Calculations on Zn$_3$Al$_2$O$_6$ (zinc aluminum oxide) (R3m, no. 160) with r²SCAN yield an electron band mass of 0.33 m0.
With r²SCAN, we obtain for BeHgCdS3 (Imm2) an electron band mass of 0.18 m0.
With PBEsol, we obtain for CdLi$_2$SiTe$_4$ (P1, no. 1) an electron band mass of 0.97 m0.
Calculations on C$_7$H$_5$NS$_5$ (P$\bar{1}$, no. 2) with vdW-DF-cx (remark: doubtful: the cells may differ in a second way, such as a distortion that only some of them made, so their differences needn't come from the stated change) yield an electron band mass of 1.63 m0.
Calculations on Hf2FePtSb2 (I-42d) (+2.4% biaxial strain in the (001) plane) with r²SCAN (remark: doubtful: two programs disagree under PBEsol) yield an electron band mass of 3.01 m0.
With HLE17, we obtain for As$_2$S$_2$Se (R3m, no. 160) ((0001)-plane biaxial strain: -1%) an electron band mass of 0.24 m0.
Calculations on Ga4TeSe3 (P63mc) (+1.5% uniaxial strain along [1-100]) with LDA (remark: doubtful: the gap is so narrow that the bands may be inverted) yield an electron band mass of 0.06 m0.
With LDA, we obtain for F (Fmmm, no. 69) (at a pressure of 6 GPa) an electron band mass of 0.74 m0.
With PBEsol+D3, we obtain for Al$_5$InP$_2$Sb$_4$ (Cm, no. 8) an electron band mass of 0.11 m0.
Calculations on BeF$_6$GeKNa (R3, no. 146) with PBEsol yield an electron band mass of 1.67 m0.
Calculations on rutile F$_2$Ni with PBEsol+U (remark: not the ground state) yield an electron band mass of 2.50 m0.
Calculations on Fr4K2ICl5 (P-3m1) (at 2 GPa) with PBEsol yield an electron band mass of 0.38 m0.
With LDA, we obtain for KB2BiO6 (R-3) an electron band mass of 1.00 m0.
With HSE06, we obtain for Cs$_3$NbO$_4$ (cesium niobium oxide) (Imm2, no. 44) ((001)-plane biaxial strain: +1.5%) an electron band mass of 0.54 m0.
Calculations on BrCs$_2$N$_3$ (P4/mbm, no. 127) with PBEsol+D3(BJ) yield an electron band mass of 0.83 m0.
With r²SCAN, we obtain for As$_2$BaMgOSr$_2$ (I4mm, no. 107) an electron band mass of 0.18 m0.
With PBEsol, we obtain for AgK$_5$O$_2$Se (P4/mmm, no. 123) (+2% [001] uniaxial strain) an electron band mass of 0.53 m0.
Calculations on NaGaSTe (Ima2) (at 4.5 GPa) with LDA yield an electron band mass of 0.28 m0.
Calculations on C$_2$H$_8$MgN$_2$O$_4$S$_2$ (P2$_1$/c, no. 14) (at a pressure of 4 GPa) with r2SCAN+D3(BJ) yield an electron band mass of 1.42 m0.
Calculations on C10H20MgO12 (P-1) with HLE17 yield an electron band mass of 2.66 m0.
With PBEsol, we obtain for BrClCsO$_8$Rb (R3m, no. 160) an electron band mass of 1.14 m0.
With r²SCAN, we obtain for KGaS$_2$ (potassium gallium sulfide) (C2, no. 5) an electron band mass of 0.37 m0.
Calculations on Pb3Hg2S4Se (I-4m2) with PBEsol yield an electron band mass of 0.69 m0.
Calculations on BaNb$_6$O$_{16}$ (barium niobium oxide) (Amm2, no. 38) with r²SCAN (remark: doubtful) yield an electron band mass of 0.70 m0.